{"formula": "LuSc3Mo4C8", "sg": "P-3m1", "xc": "PBEsol with the coupling to phonons", "electronic specific heat coefficient γ [mJ/(mol K²)]": 54.24}
{"formula": "PaSn4", "sg": "#87", "xc": "PBEsol with the coupling to phonons", "electronic specific heat coefficient γ [mJ/(mol K²)]": 16.51}
{"formula": "Pd12P2H5", "sg": "P4mm", "xc": "PBEsol with the coupling to phonons", "electronic specific heat coefficient γ [mJ/(mol K²)]": 19.92}
{"formula": "Sc4Nb5C4N5", "sg": "#164", "xc": "PBEsol with the coupling to phonons", "electronic specific heat coefficient γ [mJ/(mol K²)]": 19.65}
{"formula": "ScZrNb4Cu3", "sg": "#129", "xc": "PBEsol with the coupling to phonons", "electronic specific heat coefficient γ [mJ/(mol K²)]": 39.38}
{"formula": "MgAl3", "sg": "Pm-3m", "xc": "PBEsol with the coupling to phonons", "electronic specific heat coefficient γ [mJ/(mol K²)]": 4.81}
{"formula": "AlTi4N5", "sg": "#139", "xc": "PBEsol with the coupling to phonons", "electronic specific heat coefficient γ [mJ/(mol K²)]": 17.37}
{"formula": "BaLa5In2", "sg": "#123", "xc": "PBEsol with the coupling to phonons", "electronic specific heat coefficient γ [mJ/(mol K²)]": 46.38}
{"formula": "LiCu2Si", "sg": "Fm-3m", "xc": "PBEsol with the coupling to phonons", "electronic specific heat coefficient γ [mJ/(mol K²)]": 2.66}
{"formula": "YTe3", "sg": "Cmcm", "xc": "PBEsol with the coupling to phonons", "electronic specific heat coefficient γ [mJ/(mol K²)]": 2.68}